Computed values

Task: estimate the PBEsol ΔSCF on r²SCAN+rVV10 geometries result for an O atom (in CHNiO2; bonded to C and Ni; one of 2 alike) of the adsorbed product of the step O-Ni(C5H5)* + HCOOH → O-Ni(O2CH)* + CpH (earlier: NiCp2 binds at O-H and loses Cp as CpH) on α-cristobalite SiO2(101) with 4.9 single silanols per nm² (coverage 0.61 per nm²) (remark: not checked against measurements; the product may have lower forms).
Answer: core-level O 1s binding-energy shift (relative to O bonded to C in gaseous HCOOH) -0.92 eV

Task: estimate the r²SCAN on r²SCAN+rVV10 geometries result for an O atom (bonded to C, and to Hf of the surface) of intact adsorbed acetic acid on F-terminated monoclinic HfO2(001) (7.6 bridging F/nm²) (coverage 0.95 per nm²) (remark: one of several forms of this termination; the surface is metastable, as it has a lower form).
Answer: Bader charge of O (ground state) -1.25 e, Bader charge of O (with the core hole, counting its charge) -0.72 e and adsorbate's gain of Bader electrons with the core hole (which overstates the charge transfer) 0.16